Crystal & Symmetry & Theory & Remark & Result \\
\hline
CoFeRhO$_{4}$ & P4$_{1}$22, #91 & r2SCAN meta-GGA & - & mean spins with what they induce (Co) 2.84 μB; mean spins with what they induce (Fe) 4.82 μB \\
Y$_{2}$FeSi$_{4}$ & Amm2, #38 & r2SCAN meta-GGA & - & mean spins with what they induce (Fe) 1.53 μB \\
CaMn$_{2}$F$_{6}$ & P4$_{2}$/mnm, #136 & r2SCAN+U & - & mean spins with what they induce (Mn) 5 μB \\
C$_{14}$H$_{16}$CuN$_{2}$O$_{6}$ & P2$_{1}$/c, #14 & r2SCAN+rVV10 & - & mean spins with what they induce (Cu) 1 μB \\
Tl$_{2}$ZnMnF$_{6}$ & Fm-3m, #225 & r2SCAN+U & - & mean spins with what they induce (Mn) 5 μB \\
Na$_{3}$CoSc$_{3}$O$_{8}$ & R-3m, #166 & r2SCAN+U & - & mean spins with what they induce (Co) 1 μB \\
KCdMnCl$_{5}$ & C2/c, #15 & r2SCAN+U+rVV10 & - & mean spins with what they induce (Mn) 5 μB \\
SrNi(CO$_{3}$)$_{2}$ & R-3, #148 & r2SCAN+U & - & mean spins with what they induce (Ni) 2 μB \\
CuCoMnO4 & C2221 & r2SCAN meta-GGA & - & mean spins with what they induce (Cu) 0.92 μB; mean spins with what they induce (Mn) 2.93 μB \\
CaSc2MoO6 & P1 & r2SCAN+U & - & mean spins with what they induce (Mo) 2 μB \\
Co2P3O10 & C2/c & r2SCAN+U & - & mean spins with what they induce (Co) 3.5 μB \\
Sc2Mn3Ir & P63/mmc & r2SCAN meta-GGA & - & mean spins with what they induce (Mn) 2.69 μB \\
TlCrRuO$_{6}$ & P312, #149 & r2SCAN meta-GGA & - & mean spins with what they induce (Cr) 1.83 μB; mean spins with what they induce (Ru) 2.64 μB \\
Na$_{2}$Fe(SO$_{4}$)$_{2}$·4H$_{2}$O & P2$_{1}$/c, #14 & r2SCAN+U & - & mean spins with what they induce (Fe) 4 μB \\
Li$_{3}$GdAt$_{6}$ & C2, #5 & r2SCAN+rVV10 & - & mean spins with what they induce (Gd) 7 μB \\
C12H32Br2CuO10 & P-1 & r2SCAN+rVV10 & - & mean spins with what they induce (Cu) 1 μB \\
Sr$_{2}$ScWO$_{6}$ & R-3, #148 & r2SCAN+U & - & mean spins with what they induce (W) 1 μB \\
Rb$_{3}$Nb$_{2}$Br$_{9}$ & P6$_{3}$/mmc, #194 & r2SCAN+rVV10 & - & mean spins with what they induce (Nb) 1 μB \\
NaCoF$_{6}$ & R-3m, #166 & r2SCAN+U & - & mean spins with what they induce (Co) 2 μB \\
AgCrO2F2 & P21/m & r2SCAN+U & - & mean spins with what they induce (Cr) 1 μB \\
VPd4Al & P4/mmm & r2SCAN meta-GGA & With all its spins parallel, the crystal lies 53 meV per spin above this order in r2SCAN, which is far more than in the model. So its spins don't follow the model, and none of these values can be relied on & mean spins with what they induce (V) 2.25 μB \\
Zr2Fe2Rh2GaAl & P-4m2 & r2SCAN meta-GGA & - & mean spins with what they induce (Fe) 2.29 μB \\
6H-Ba$_{3}$GdRu$_{2}$O$_{9}$ & - & r2SCAN meta-GGA & - & mean spins with what they induce (Gd) 6.95 μB; mean spins with what they induce (Ru) 2.43 μB \\
VWP4 & Cm & r2SCAN meta-GGA & - & mean spins with what they induce (V) 0.57 μB \\